DFT results

Within r2SCAN+rVV10, V2Te3 (C2/m) is found to have a minimum V–Te interatomic distance of 2.69 Å and a NN V–V separation of 2.69 Å.
Within r2SCAN+rVV10, Bi5S7 (C2/m) is found to have a minimum Bi–S interatomic distance of 2.72 Å.
Within r2SCAN+rVV10, nickel disulfide (NiS2) (R-3m) is found to have a minimum Ni–S interatomic distance of 2.24 Å.
Within r2SCAN+rVV10, RaPb2Sb2 (R-3m) is found to have a minimum Pb–Sb interatomic distance of 3.06 Å and a minimum Ra–Sb interatomic distance of 3.56 Å.
CsPaCl14 (P1) was studied in r2SCAN+rVV10, where its NN Cl–Cl separation equals 2.08 Å, its minimum Pa–Cl interatomic distance equals 2.51 Å and its minimum Cs–Cl interatomic distance equals 3.52 Å.
Within r2SCAN+rVV10, AgMg2AlTe4 (I-42m) is found to have a minimum Al–Te interatomic distance of 2.62 Å, a minimum Mg–Te interatomic distance of 2.78 Å and a minimum Ag–Te interatomic distance of 2.81 Å.
Ca7LaN3 (P3m1) was studied in r2SCAN+rVV10, where its minimum La–N interatomic distance equals 2.42 Å and its minimum Ca–N interatomic distance equals 2.45 Å.
Within r2SCAN meta-GGA, VNiP (Pnma) is found to have a minimum Ni–P interatomic distance of 2.23 Å and a minimum V–P interatomic distance of 2.44 Å.
Within r2SCAN+U, double perovskite barium manganese tungstate (Fm-3m) is found to have a minimum W–O interatomic distance of 1.93 Å, a minimum Mn–O interatomic distance of 2.18 Å and a minimum Ba–O interatomic distance of 2.91 Å.
Bi2In4S9 (P21/m) was studied in r2SCAN+rVV10, where its minimum In–S interatomic distance equals 2.45 Å and its minimum Bi–S interatomic distance equals 2.59 Å.
Cd4Te3Se (R3m) was studied in r2SCAN+rVV10, where its minimum Cd–Se interatomic distance equals 2.64 Å and its minimum Cd–Te interatomic distance equals 2.80 Å.
Ba3InP3 (Pnma) was studied in r2SCAN+rVV10, where its minimum In–P interatomic distance equals 2.57 Å and its minimum Ba–P interatomic distance equals 3.15 Å.
Within r2SCAN meta-GGA, ScFe4P2 (P42/mnm) is found to have a minimum Fe–P interatomic distance of 2.32 Å and a minimum Sc–P interatomic distance of 2.76 Å.
Within r2SCAN+rVV10, C5H6N3NaO7 (P21/m) is found to have a minimum Na–O interatomic distance of 2.34 Å.
Sr3Cr2O8 (R-3m) was studied in r2SCAN meta-GGA, where its minimum Cr–O interatomic distance equals 1.68 Å and its minimum Sr–O interatomic distance equals 2.42 Å.
Within r2SCAN+U, LaCrTeO6 (P-31c) is found to have a minimum Te–O interatomic distance of 1.93 Å, a minimum Cr–O interatomic distance of 1.99 Å and a minimum La–O interatomic distance of 2.45 Å.
Within r2SCAN meta-GGA, KV4O10 (Cmcm) is found to have a minimum V–O interatomic distance of 1.59 Å and a minimum K–O interatomic distance of 2.84 Å.
GdTa7O19 (P-6c2) was studied in r2SCAN meta-GGA, where its minimum Ta–O interatomic distance equals 1.91 Å and its minimum Gd–O interatomic distance equals 2.41 Å.
KSc2F7 (Cmmm) was studied in r2SCAN meta-GGA, where its minimum Sc–F interatomic distance equals 2.02 Å and its minimum K–F interatomic distance equals 2.82 Å.
Within r2SCAN+U, hedenbergite (CaFeSi2O6) is found to have a minimum Si–O interatomic distance of 1.59 Å, a minimum Fe–O interatomic distance of 2.09 Å and a minimum Ca–O interatomic distance of 2.33 Å.
YRuO3 (Pnma) was studied in r2SCAN meta-GGA, where its minimum Ru–O interatomic distance equals 2.02 Å and its minimum Y–O interatomic distance equals 2.24 Å.
Within r2SCAN+rVV10, Nb3TeI3Cl4 (P3m1) is found to have a minimum Nb–Cl interatomic distance of 2.44 Å, a minimum Nb–Te interatomic distance of 2.69 Å and a minimum Nb–I interatomic distance of 2.86 Å.
BiIn2S4 (P4/nnc) was studied in r2SCAN+rVV10, where its minimum In–S interatomic distance equals 2.48 Å and its minimum Bi–S interatomic distance equals 2.83 Å.
SmMo6S8 (R-3) was studied in r2SCAN meta-GGA, where its minimum Mo–S interatomic distance equals 2.40 Å and its minimum Sm–S interatomic distance equals 2.76 Å.